DFT results

* Al2Sr3P4 (C2/c): r²SCAN+rVV10 net spin moment 0.0 Bohr magnetons per atom
* NaH3Se2O6 (P21/c): r²SCAN+rVV10 net spin moment 0.0 Bohr magnetons per atom
* Ga2SrO4 (P21/c): r2SCAN meta-GGA net spin moment 0.0 Bohr magnetons per atom
* Pd2B (Pnnm): r2SCAN meta-GGA net spin moment 0.0 Bohr magnetons per atom
* TiThGe3 (P63/mmc): r2SCAN meta-GGA net spin moment 0.0 Bohr magnetons per atom
* Sc2Cu2Sr3O5S2 (I4/mmm): r2SCAN meta-GGA net spin moment 0.0 Bohr magnetons per atom
* Ca3SbI3 (I4132): r²SCAN+rVV10 net spin moment 0.0 Bohr magnetons per atom
* BiY3O7 (Cmcm): r2SCAN meta-GGA net spin moment 0.0 Bohr magnetons per atom